Calculated properties

compound  symmetry  system  theory  remark  result
Pd₂CuBaO₄  Ama2, #40  -  r²SCAN  -  mass density 7.596 g/cc; average nearest-neighbor distance ⟨dNN⟩ 2.145 Å; unit-cell parameter a 5.926 Å; unit-cell edge length b 8.412 Å; lattice parameter c 8.379 Å; average bond length from Cu to its 4 closest atoms 2.082 Å
CuAlSe2  R3m  (11-20) surface, 5.9 Å film  r²SCAN  -  average nearest-neighbor distance ⟨dNN⟩ 2.338 Å; vertical distance between the film's topmost and bottommost nuclei 4.641 Å; closest atom–atom distance 2.283 Å
Heusler InCu₂Y  Fm-3m, #225  (110) facet, d_slab = 6.9 Å  GGA-PBEsol  -  WF 3.73 eV
Al₂Pd  Fm-3m, #225  (110) facet, d_slab = 14.6 Å  GGA-PBEsol  -  computed energy band gap 0.00 eV
InHgPSe  R3m, #160  -  GGA-PBEsol  -  modulus of rigidity (Hill average) 22.44 GPa; polycrystalline Young's modulus (Hill) 59.72 GPa; elastic modulus C11 91.07 GPa; elastic modulus C12 40.18 GPa; elastic modulus C13 39.62 GPa; elastic modulus C33 109.3 GPa
PtSnZrS₆  P3m1, #156  Ta-for-Zr substitution, substitution level 1/4  EV93  doubtful  net spin magnetic moment per cell 0.131 Bohr magnetons; largest atomic spin magnetic moment 0.043 Bohr magnetons
Zr₄YO₉  P1, #1  neutral O vacancy defect (site 9 of 9), 28-atom host supercell, chemical potentials taken from the elemental phases  HSE  doubtful: it includes the strain energy of another functional's geometry  E_f 5.41 eV
MnNiCu2  I4/mmm  -  GGA-PBEsol  -  longitudinal acoustic velocity (polycrystalline average) 5.483 km/s; aggregate shear-wave velocity VS 2.801 km/s; θD from the mean sound velocity 414.6 K
Zr3TiSb2As2  P3m1  -  r²SCAN  -  unit-cell parameter a 3.891 Å; lattice parameter c 13.16 Å
Mg4In3Ga  P4/mmm  (110) surface, 6.8 Å film  HSE12  -  density of states within about 0.2 eV of the Fermi energy 0.425 states/eV per atom
BiSbS₃  C2/m, #12  nanosheet, 1L  vdW-DF2  -  cleavage energy 0.22 J/m^2
Ru₂B₃  P6₃/mmc, #194  Al-for-B substitution (6-fold site), substitution level 1/24  HSE  -  density of states within about 0.4 eV of the Fermi energy 0.163 states/eV per atom
Ni₂Hf₂Mg  -  (100)-oriented film, ~7 Å thick, indexed on the ordered crystal's axes, outermost Hf replaced by Zr  GGA-PBEsol  -  WF 3.81 eV
WNb₂CN₂  P-6m2, #187  (11-20) facet, d_slab = 4.4 Å  GGA-PBEsol  -  surface energy per unit area 3.12 J/m^2
NbLaNaKO₅  P4/nmm, #129  Mo-for-Nb substitution, substitution level 1/4  HSE  doubtful: differences from other cells or methods may come from unequal k-meshes, smearings or other settings  largest atomic spin magnetic moment 0.523 Bohr magnetons
AgSbTe2  P-3m1  neutral Ag-on-Sb antisite (site 1 of 2), 36-atom cell, from the pure elements  HSE  doubtful: it includes the strain energy of another functional's geometry  E_f -1.01 eV